Relaxed structures from a DFT study of SiH3(NiPr2) adsorbed on fluorinated bixbyite In2O3(111), with 3.4 bridging F per nm²

They can include metastable forms and reference structures, such as a clean host or a free molecule. Learned potentials proposed many of the starting structures, and made any amorphous part.

A slab (C6F12H17In48NO66Si), relaxed in r2SCAN+rVV10 with the first 43 atoms held:
151
Lattice="14.3236 0 0 -7.1618 12.4046 0 0 0 30" pbc="T T F"
F 4.151 0.143 5.001
F 12.12 3.526 5
F 5.206 8.733 5
F -0.077 6.39 5.285
F 1.662 9.144 5.285
F -1.592 9.274 5.285
O 3.451 6.006 5.653
O -3.689 6.41 5.653
O 0.231 12.391 5.653
O 8.844 3.03 5.839
O 5.36 3.228 5.839
O 7.274 6.145 5.839
O 10.521 0.148 5.889
O 2.026 3.216 5.889
O 8.93 9.039 5.889
In -1.907 5.341 6.19
In 3.485 8.084 6.189
In -1.586 11.382 6.19
In 3.672 1.929 6.34
In 7.034 1.99 6.258
In 10.812 2.217 6.339
In 9.079 5.097 6.258
In 5.365 5.315 6.258
In 6.994 8.256 6.339
In -0.003 8.269 6.433
In 1.715 5.209 6.535
In -3.512 8.311 6.535
In 1.789 11.287 6.535
In 0.351 2.24 6.654
In -5.401 10.977 6.654
In 5.042 11.591 6.654
O 1.878 0.639 6.799
O 12.827 1.309 6.797
O 6.772 10.455 6.797
O -0.246 4.362 7.107
O 3.502 10.012 7.106
O -3.265 10.432 7.107
O 5.278 0.785 7.202
O 11.001 4.179 7.202
O 5.2 7.438 7.201
O -1.668 7.31 7.318
O 1.661 7.307 7.317
O -0.001 10.191 7.318
O 7.314 2.255 8.325
O 5.47 4.961 8.336
O 8.72 5.229 8.334
O 10.545 1.834 8.528
O 3.486 2.351 8.53
O 7.456 8.219 8.559
O 1.939 4.876 8.706
O -3.916 8.286 8.724
O 1.965 11.637 8.707
O 0.294 2.024 8.829
O -5.565 11.139 8.832
O 5.251 11.647 8.828
In 2.062 0.875 9.145
In 12.539 1.349 9.133
In 6.871 10.191 9.137
In 5.42 1.298 9.206
In 10.486 4.022 9.191
In 5.581 7.069 9.209
In 0.002 4.144 9.319
In -3.577 10.339 9.313
In 3.56 10.328 9.309
In 7.176 4.145 9.368
In 8.747 1.194 9.458
In 3.833 4.225 9.454
In 1.778 6.915 9.477
In 8.908 6.996 9.528
In -2.061 7.4 9.479
In 0.262 10.483 9.476
O -0.306 6.241 9.799
O 1.886 9.019 9.793
O -1.613 9.537 9.8
O -1.926 3.382 9.918
O 5.175 9.044 9.921
O -3.265 12.386 9.921
O 6.875 0.051 10.111
O 10.815 5.906 10.091
O 3.778 6.426 10.12
O 5.615 3.053 10.378
O 8.888 3.314 10.381
O 7.045 6.066 10.399
O 12.637 0.937 11.274
O 1.656 0.987 11.282
O 7.139 10.498 11.281
O 9.112 0.829 11.463
O 0.274 3.933 11.515
O 3.35 4.078 11.454
O -3.908 10.229 11.497
O 3.604 10.649 11.517
O 9.128 7.48 11.618
O 1.495 6.945 11.79
O -1.932 7.586 11.774
O 0.355 10.204 11.808
In -0.363 6.051 12.015
In 2.079 9.068 11.989
In -1.787 9.673 12.004
In -0.013 0.019 12.147
In -1.682 2.999 12.076
In 5.327 9.396 12.084
In -3.671 12.36 12.089
In 10.659 6.143 12.235
In 3.518 6.048 12.309
In 0.149 12.402 12.308
In 10.825 0.16 12.448
In 1.908 2.934 12.426
In 8.678 9.377 12.407
In 8.948 2.899 12.457
In 5.24 3.16 12.456
In 7.284 6.276 12.487
O -2.009 4.962 12.696
O -1.79 11.647 12.722
O 3.773 8.123 12.758
O 7.038 2.093 12.883
O 8.932 4.987 12.875
O 5.475 5.231 12.879
O 3.658 1.849 13.011
O 10.892 2.226 13.011
O 6.895 8.306 12.959
F 0.021 1.892 13.319
F -5.593 11.488 13.305
F 5.487 11.511 13.318
F 2.248 4.761 13.648
F 1.935 11.893 13.643
F -4.372 8.941 14.064
H 0.387 9.043 14.12
H -2.095 9.2 14.085
H -3.478 6.87 14.187
H 1.222 7.462 14.266
H -0.078 4.842 14.482
Si -2.808 8.077 14.82
C 0.847 8.329 14.815
H -2.386 5.392 15.192
N -1.312 7.157 15.197
H 1.692 8.829 15.294
C -0.368 4.866 15.534
H -0.64 3.849 15.828
C -1.547 5.805 15.76
C -0.19 7.879 15.846
H 0.518 5.149 16.107
H -3.399 8.475 16.115
H -1.043 9.873 16.144
H 0.316 7.161 16.496
C -0.604 9.059 16.728
C -1.939 5.818 17.241
H 0.274 9.464 17.235
H -2.814 6.445 17.417
H -1.326 8.756 17.486
H -2.175 4.806 17.575
H -1.123 6.188 17.867

A slab (C6F12H17In48NO66Si), relaxed in r2SCAN+rVV10 with the first 43 atoms held:
151
Lattice="14.3236 0 0 -7.1618 12.4046 0 0 0 30" pbc="T T F"
F 4.151 0.143 5.001
F 12.12 3.526 5
F 5.206 8.733 5
F -0.077 6.39 5.285
F 1.662 9.144 5.285
F -1.592 9.274 5.285
O 3.451 6.006 5.653
O -3.689 6.41 5.653
O 0.231 12.391 5.653
O 8.844 3.03 5.839
O 5.36 3.228 5.839
O 7.274 6.145 5.839
O 10.521 0.148 5.889
O 2.026 3.216 5.889
O 8.93 9.039 5.889
In -1.907 5.341 6.19
In 3.485 8.084 6.189
In -1.586 11.382 6.19
In 3.672 1.929 6.34
In 7.034 1.99 6.258
In 10.812 2.217 6.339
In 9.079 5.097 6.258
In 5.365 5.315 6.258
In 6.994 8.256 6.339
In -0.003 8.269 6.433
In 1.715 5.209 6.535
In -3.512 8.311 6.535
In 1.789 11.287 6.535
In 0.351 2.24 6.654
In -5.401 10.977 6.654
In 5.042 11.591 6.654
O 1.878 0.639 6.799
O 12.827 1.309 6.797
O 6.772 10.455 6.797
O -0.246 4.362 7.107
O 3.502 10.012 7.106
O -3.265 10.432 7.107
O 5.278 0.785 7.202
O 11.001 4.179 7.202
O 5.2 7.438 7.201
O -1.668 7.31 7.318
O 1.661 7.307 7.317
O -0.001 10.191 7.318
O 7.311 2.252 8.327
O 5.447 4.946 8.329
O 8.712 5.209 8.326
O 10.552 1.844 8.535
O 3.479 2.341 8.535
O 7.444 8.217 8.534
O 1.934 4.872 8.706
O -3.911 8.293 8.709
O 1.972 11.643 8.709
O 0.293 2.02 8.834
O -5.559 11.134 8.835
O 5.26 11.649 8.834
In 2.059 0.866 9.149
In 6.881 10.184 9.15
In 5.418 1.29 9.206
In 12.538 1.35 9.151
In 10.492 4.048 9.205
In 5.562 7.065 9.206
In 0 4.138 9.309
In -3.575 10.331 9.321
In 3.571 10.335 9.314
In 7.157 4.135 9.368
In 8.755 1.205 9.461
In 3.822 4.216 9.463
In 1.78 6.922 9.47
In 8.898 6.982 9.459
In -2.063 7.401 9.477
In 0.271 10.491 9.478
O -0.293 6.244 9.781
O 1.895 9.022 9.794
O -1.603 9.543 9.804
O -1.927 3.393 9.927
O 5.181 9.042 9.926
O -3.265 12.375 9.924
O 6.883 0.06 10.114
O 10.828 5.928 10.113
O 3.759 6.421 10.12
O 5.594 3.043 10.383
O 8.884 3.328 10.38
O 6.991 6.034 10.381
O 1.662 0.969 11.298
O 12.653 0.957 11.298
O 7.165 10.48 11.296
O 9.128 0.85 11.465
O 0.253 3.93 11.518
O 3.326 4.081 11.466
O 9.021 7.484 11.461
O -3.881 10.221 11.536
O 3.628 10.661 11.526
O 1.483 6.969 11.829
O -1.892 7.605 11.774
O 0.389 10.236 11.816
In -0.363 6.031 11.967
In 2.106 9.083 11.984
In -1.754 9.688 12.011
In -1.709 3.054 12.091
In 5.369 9.398 12.088
In -3.663 12.367 12.088
In 14.322 -0.001 12.165
In 7.329 0.03 12.307
In 3.504 6.048 12.31
In 10.642 6.34 12.302
In 10.842 0.184 12.443
In 1.893 2.93 12.447
In 8.747 9.299 12.445
In 8.964 2.962 12.459
In 5.238 3.167 12.463
In 7.279 6.287 12.459
O -2.035 5.041 12.739
O 3.808 8.119 12.724
O -1.778 11.684 12.718
O 7.058 2.13 12.883
O 8.96 5.057 12.879
O 5.463 5.238 12.882
O 3.657 1.856 13.022
O 10.892 2.255 13.016
O 6.925 8.31 13.018
F 0.056 1.884 13.333
F -5.573 11.41 13.337
F 5.5 11.52 13.335
F 2.176 4.762 13.655
F -4.149 8.115 13.659
F 1.962 11.947 13.667
H -1.464 9.253 13.999
H -0.817 6.794 14.52
H 1.439 7.937 14.484
H 1.652 9.722 14.633
C 1.8 8.749 15.124
H -0.336 11.092 15.129
H 2.875 8.612 15.252
Si -1.194 9.914 15.354
C -0.696 6.413 15.541
H -1.322 5.524 15.628
H 0.345 6.112 15.68
H -2.546 10.245 15.848
H -2.181 7.717 16.333
N -0.4 8.763 16.327
C -1.124 7.494 16.533
C 1.067 8.734 16.469
H 1.343 10.838 16.903
H 1.311 7.788 16.96
C 1.553 9.869 17.362
H 2.632 9.801 17.516
C -1.029 7.01 17.976
H -1.648 6.123 18.116
H -0.006 6.74 18.243
H 1.057 9.831 18.332
H -1.37 7.786 18.662

A slab (C6F12H17In48NO66Si), relaxed in r2SCAN+rVV10 with the first 43 atoms held:
151
Lattice="14.3236 0 0 -7.1618 12.4046 0 0 0 30" pbc="T T F"
F 4.151 0.143 5.001
F 12.12 3.526 5
F 5.206 8.733 5
F -0.077 6.39 5.285
F 1.662 9.144 5.285
F -1.592 9.274 5.285
O 3.451 6.006 5.653
O -3.689 6.41 5.653
O 0.231 12.391 5.653
O 8.844 3.03 5.839
O 5.36 3.228 5.839
O 7.274 6.145 5.839
O 10.521 0.148 5.889
O 2.026 3.216 5.889
O 8.93 9.039 5.889
In -1.907 5.341 6.19
In 3.485 8.084 6.189
In -1.586 11.382 6.19
In 3.672 1.929 6.34
In 7.034 1.99 6.258
In 10.812 2.217 6.339
In 9.079 5.097 6.258
In 5.365 5.315 6.258
In 6.994 8.256 6.339
In -0.003 8.269 6.433
In 1.715 5.209 6.535
In -3.512 8.311 6.535
In 1.789 11.287 6.535
In 0.351 2.24 6.654
In -5.401 10.977 6.654
In 5.042 11.591 6.654
O 1.878 0.639 6.799
O 12.827 1.309 6.797
O 6.772 10.455 6.797
O -0.246 4.362 7.107
O 3.502 10.012 7.106
O -3.265 10.432 7.107
O 5.278 0.785 7.202
O 11.001 4.179 7.202
O 5.2 7.438 7.201
O -1.668 7.31 7.318
O 1.661 7.307 7.317
O -0.001 10.191 7.318
O 5.459 4.938 8.318
O 8.726 5.153 8.348
O 7.35 2.206 8.351
O 3.467 2.349 8.518
O 7.467 8.19 8.511
O 10.54 1.836 8.594
O 1.926 4.892 8.702
O -3.909 8.275 8.701
O 1.965 11.659 8.735
O 0.281 2.02 8.838
O -5.552 11.134 8.817
O 5.283 11.655 8.825
In 2.06 0.867 9.127
In 6.893 10.163 9.118
In 5.413 1.308 9.19
In 12.53 1.334 9.197
In 10.479 4.008 9.226
In 5.574 7.039 9.197
In 0.003 4.153 9.294
In -3.582 10.331 9.297
In 3.585 10.328 9.291
In 7.16 4.095 9.37
In 3.81 4.231 9.44
In 1.782 6.955 9.486
In 8.903 6.956 9.451
In -2.071 7.388 9.467
In 0.279 10.475 9.482
In 8.783 1.171 9.615
O -0.291 6.263 9.794
O 1.895 9.045 9.825
O -1.611 9.539 9.774
O -1.911 3.392 9.929
O 5.206 9.014 9.874
O -3.251 12.381 9.927
O 6.881 0.074 10.119
O 10.835 5.9 10.118
O 3.754 6.417 10.104
O 5.553 3.062 10.349
O 7.001 6.005 10.372
O 8.865 3.23 10.463
O 1.636 0.964 11.246
O 7.195 10.462 11.24
O 12.578 0.972 11.399
O 3.293 4.097 11.446
O 9.029 7.484 11.437
O 3.722 10.686 11.392
O 0.287 3.966 11.499
O -3.911 10.213 11.477
O 9.069 0.729 11.797
O -1.903 7.628 11.796
O 0.315 10.261 11.813
O 1.48 7.037 11.858
In -0.341 6.082 11.982
In 5.386 9.374 12.033
In -1.807 9.68 11.958
In -1.601 3.09 12.065
In 2.137 9.194 12.06
In -3.739 12.346 12.083
In 7.142 12.389 12.091
In 7.091 0.043 12.251
In 3.477 6.083 12.304
In 10.633 6.335 12.306
In 1.88 2.929 12.445
In 5.115 3.216 12.42
In 7.248 6.311 12.45
In 8.742 9.294 12.412
In 8.752 2.998 12.576
O 3.835 8.123 12.688
In 3.626 12.35 12.704
O 6.837 2.104 12.797
O -1.993 5.082 12.751
O -1.898 11.59 12.803
O 10.885 2.544 12.922
O 8.917 5.109 12.876
O 5.429 5.263 12.864
O 3.604 1.835 13.005
O 6.933 8.321 13.007
F 0.135 1.855 13.309
F -5.572 11.426 13.294
F 5.594 11.363 13.275
F 2.178 4.761 13.64
F -4.123 8.166 13.617
F 2.53 10.625 13.645
H 9.185 2.601 14.414
H 1.11 11.774 14.364
Si 10.895 2.467 14.608
H 7.728 1.076 14.688
H 12.419 2.459 14.655
C 8.119 0.152 15.112
H 12.7 0.357 15.054
N 10.654 0.722 15.082
H 4.164 10.52 15.152
H 10.685 3.554 15.601
C 11.896 0.144 15.756
H 0.203 12.182 15.808
C 9.413 0.384 15.895
H 5.69 10.655 16.027
C 4.67 11.037 15.964
H 2.489 11.84 16.375
H 8.66 2.317 16.545
H 4.17 10.777 16.899
C 9.099 1.419 16.982
H 12.298 1.91 16.989
C 12.28 0.822 17.07
H 13.287 0.494 17.335
H 9.969 1.714 17.561
H 8.365 0.993 17.669
H 11.62 0.533 17.888

A slab (C6F12H17In48NO66Si), relaxed in r2SCAN+rVV10 with the first 43 atoms held:
151
Lattice="14.3236 0 0 -7.1618 12.4046 0 0 0 30" pbc="T T F"
F 4.151 0.143 5.001
F 12.12 3.526 5
F 5.206 8.733 5
F -0.077 6.39 5.285
F 1.662 9.144 5.285
F -1.592 9.274 5.285
O 3.451 6.006 5.653
O -3.689 6.41 5.653
O 0.231 12.391 5.653
O 8.844 3.03 5.839
O 5.36 3.228 5.839
O 7.274 6.145 5.839
O 10.521 0.148 5.889
O 2.026 3.216 5.889
O 8.93 9.039 5.889
In -1.907 5.341 6.19
In 3.485 8.084 6.189
In -1.586 11.382 6.19
In 3.672 1.929 6.34
In 7.034 1.99 6.258
In 10.812 2.217 6.339
In 9.079 5.097 6.258
In 5.365 5.315 6.258
In 6.994 8.256 6.339
In -0.003 8.269 6.433
In 1.715 5.209 6.535
In -3.512 8.311 6.535
In 1.789 11.287 6.535
In 0.351 2.24 6.654
In -5.401 10.977 6.654
In 5.042 11.591 6.654
O 1.878 0.639 6.799
O 12.827 1.309 6.797
O 6.772 10.455 6.797
O -0.246 4.362 7.107
O 3.502 10.012 7.106
O -3.265 10.432 7.107
O 5.278 0.785 7.202
O 11.001 4.179 7.202
O 5.2 7.438 7.201
O -1.668 7.31 7.318
O 1.661 7.307 7.317
O -0.001 10.191 7.318
O 7.314 2.251 8.326
O 5.454 4.943 8.326
O 8.72 5.21 8.33
O 10.553 1.846 8.535
O 3.479 2.34 8.536
O 7.447 8.218 8.534
O 1.931 4.874 8.708
O -3.913 8.289 8.706
O 1.972 11.642 8.709
O 0.294 2.022 8.835
O -5.562 11.137 8.834
O 5.258 11.649 8.835
In 12.54 1.351 9.148
In 6.879 10.185 9.149
In 2.059 0.867 9.153
In 5.416 1.291 9.205
In 10.496 4.051 9.207
In 5.566 7.063 9.205
In 0.001 4.142 9.314
In -3.582 10.331 9.31
In 3.57 10.331 9.322
In 7.162 4.135 9.368
In 8.757 1.204 9.46
In 3.824 4.217 9.459
In 1.786 6.924 9.479
In 8.898 6.984 9.462
In -2.061 7.398 9.469
In 0.278 10.486 9.477
O -0.298 6.25 9.795
O 1.904 9.02 9.808
O -1.61 9.531 9.78
O -1.925 3.395 9.926
O 5.185 9.041 9.922
O -3.263 12.372 9.932
O 6.875 0.059 10.113
O 10.842 5.935 10.122
O 3.768 6.407 10.11
O 5.599 3.043 10.379
O 8.888 3.327 10.381
O 6.996 6.034 10.382
O 1.662 0.964 11.299
O 12.657 0.959 11.293
O 7.166 10.476 11.299
O 9.127 0.84 11.462
O 0.253 3.931 11.525
O 3.33 4.07 11.463
O 9.028 7.479 11.465
O -3.887 10.213 11.518
O 3.633 10.654 11.537
O 1.502 6.956 11.82
O -1.869 7.631 11.835
O 0.368 10.241 11.769
In -0.352 6.036 11.985
In 2.107 9.079 12.02
In -1.756 9.697 11.963
In -1.708 3.056 12.089
In 5.377 9.385 12.087
In -3.665 12.348 12.098
In 7.16 12.401 12.165
In 7.319 0.017 12.299
In 3.52 6.037 12.304
In 10.642 6.343 12.31
In 10.849 0.183 12.434
In 1.897 2.918 12.442
In 8.749 9.295 12.447
In 8.963 2.952 12.459
In 5.241 3.156 12.458
In 7.281 6.28 12.463
O -2.038 5.046 12.732
O 3.845 8.088 12.704
O -1.782 11.627 12.758
O 7.056 2.111 12.876
O 8.962 5.049 12.88
O 5.475 5.22 12.883
O 3.667 1.837 13.012
O 10.894 2.252 13.01
O 6.937 8.304 13.023
F 0.061 1.88 13.334
F -5.558 11.409 13.332
F 5.506 11.531 13.34
F 2.196 4.73 13.661
F -4.133 8.128 13.655
F 1.949 11.97 13.674
H 1.775 9.327 14.013
H 0.387 6.824 14.281
H -1.224 6.197 14.78
C -0.269 6.591 15.133
H 0.076 10.649 15.065
H 2.58 6.628 15.357
H -1.031 8.572 15.362
Si 1.275 9.84 15.367
H 0.232 5.796 15.689
H 3.51 8.067 15.8
C -0.473 7.851 15.976
H 2.418 10.552 15.961
C 2.939 7.223 16.198
N 0.798 8.509 16.322
H 3.63 6.604 16.775
H -2.291 7.153 16.908
C 1.781 7.7 17.075
C -1.325 7.564 17.207
H 1.246 6.815 17.43
H -1.495 8.48 17.773
H -0.844 6.837 17.864
H 2.839 9.348 18.009
C 2.279 8.457 18.301
H 2.942 7.827 18.896
H 1.441 8.771 18.924

A slab (C6F12H17In48NO66Si), relaxed in r2SCAN+rVV10 with the first 43 atoms held:
151
Lattice="14.3236 0 0 -7.1618 12.4046 0 0 0 30" pbc="T T F"
F 4.151 0.143 5.001
F 12.12 3.526 5
F 5.206 8.733 5
F -0.077 6.39 5.285
F 1.662 9.144 5.285
F -1.592 9.274 5.285
O 3.451 6.006 5.653
O -3.689 6.41 5.653
O 0.231 12.391 5.653
O 8.844 3.03 5.839
O 5.36 3.228 5.839
O 7.274 6.145 5.839
O 10.521 0.148 5.889
O 2.026 3.216 5.889
O 8.93 9.039 5.889
In -1.907 5.341 6.19
In 3.485 8.084 6.189
In -1.586 11.382 6.19
In 3.672 1.929 6.34
In 7.034 1.99 6.258
In 10.812 2.217 6.339
In 9.079 5.097 6.258
In 5.365 5.315 6.258
In 6.994 8.256 6.339
In -0.003 8.269 6.433
In 1.715 5.209 6.535
In -3.512 8.311 6.535
In 1.789 11.287 6.535
In 0.351 2.24 6.654
In -5.401 10.977 6.654
In 5.042 11.591 6.654
O 1.878 0.639 6.799
O 12.827 1.309 6.797
O 6.772 10.455 6.797
O -0.246 4.362 7.107
O 3.502 10.012 7.106
O -3.265 10.432 7.107
O 5.278 0.785 7.202
O 11.001 4.179 7.202
O 5.2 7.438 7.201
O -1.668 7.31 7.318
O 1.661 7.307 7.317
O -0.001 10.191 7.318
O 8.716 5.216 8.336
O 7.296 2.231 8.353
O 5.417 4.944 8.352
O 10.549 1.851 8.536
O 3.494 2.341 8.57
O 7.443 8.217 8.553
O 1.935 4.867 8.748
O -3.907 8.279 8.711
O 1.95 11.64 8.727
O 5.25 11.642 8.847
O 0.295 2.027 8.862
O -5.556 11.149 8.857
In 2.054 0.879 9.11
In 12.534 1.35 9.141
In 6.874 10.188 9.147
In 5.431 1.282 9.206
In 10.487 4.059 9.204
In 5.571 7.063 9.203
In 7.154 4.146 9.348
In -0.035 4.165 9.292
In -3.573 10.31 9.279
In 3.565 10.332 9.324
In 8.772 1.212 9.461
In 3.802 4.198 9.535
In 1.783 6.927 9.461
In 8.899 6.986 9.473
In -2.06 7.387 9.462
In 0.257 10.491 9.45
O -0.276 6.285 9.824
O -1.596 9.535 9.833
O -1.944 3.398 9.933
O 1.858 9.022 9.864
O -3.271 12.364 9.918
O 5.174 9.03 9.961
O 10.843 5.935 10.145
O 6.853 0.031 10.208
O 3.764 6.378 10.165
O 5.578 3.055 10.388
O 8.872 3.34 10.391
O 6.981 6.025 10.408
O 12.66 0.969 11.294
O 7.199 10.503 11.308
O 1.743 1.073 11.406
O 9.178 0.862 11.458
O 0.2 3.984 11.494
O 9.032 7.479 11.484
O -3.851 10.171 11.51
O 3.61 10.665 11.546
O 3.367 3.999 11.692
O -1.879 7.612 11.865
In -0.364 6.06 12.007
O 1.541 6.912 11.967
In 2.098 9.082 12.034
In -1.763 9.658 12.008
O 0.331 10.229 11.986
In -3.752 12.266 11.982
In -1.751 3.084 12.095
In 5.378 9.429 12.115
In -0.009 0.015 12.165
In 7.454 0.003 12.326
In 3.617 6.127 12.299
In 10.654 6.344 12.342
In 5.351 3.237 12.437
In 10.885 0.191 12.452
In 1.718 2.965 12.452
In 9.016 2.991 12.465
In 7.324 6.321 12.472
In 8.747 9.296 12.46
O -2.03 5.058 12.792
O 3.821 8.167 12.802
O 7.116 2.141 12.933
O 8.976 5.068 12.93
O -1.884 11.651 12.907
O 5.505 5.275 12.953
O 6.932 8.332 13.041
O 10.903 2.251 13.058
O 4.298 1.472 13.259
F -0.032 1.865 13.344
F -5.491 11.463 13.316
F 5.527 11.512 13.354
F -4.126 8.193 13.667
F 2.002 11.98 13.702
F 1.997 4.038 14.129
Si 5.147 0.419 14.294
H 6.593 0.141 14.567
H 3.817 2.99 14.94
H 6.136 2.47 15.013
H -2.957 12.086 15.16
N 5.487 1.941 15.603
H 5.501 4.675 15.611
H 8.138 1.088 15.753
C 4.33 2.867 15.893
H 7.997 2.801 16.186
C 4.805 4.243 16.335
H 3.94 4.907 16.386
H 3.01 1.264 16.521
C 7.792 1.781 16.522
H -0.783 11.823 16.716
C 6.312 1.593 16.829
C 3.337 2.248 16.857
H 2.46 2.893 16.903
H 5.275 4.233 17.321
C 6.014 0.205 17.378
H 8.379 1.605 17.424
H 4.951 0.049 17.549
H 6.031 2.321 17.592
H 3.746 2.159 17.867
H 6.53 0.095 18.333
